Al1 Ir1 Ni1 O6 (P-31c); r2SCAN+U; bare plasma frequency ωpl: 1.66 eV; Fermi-surface rms average of vF: 1.86 ×10⁵ m/s; ρ0 × λ: 34.7 ×10⁻¹⁶ Ω m²; smallest principal plasma frequency: 1.52 eV; maximum plasma frequency: 1.91 eV; ρ × λ (best axis): 27.2 ×10⁻¹⁶ Ω m²
Ag1 Au2 Ba8 Ni1 (P2/m); DFT (r2SCAN); bare plasma frequency ωpl: 2.04 eV; Fermi-surface rms average of vF: 3.07 ×10⁵ m/s; ρ0 × λ: 39.9 ×10⁻¹⁶ Ω m²; smallest principal plasma frequency: 1.80 eV; maximum plasma frequency: 2.20 eV; ρ × λ (best axis): 33.6 ×10⁻¹⁶ Ω m²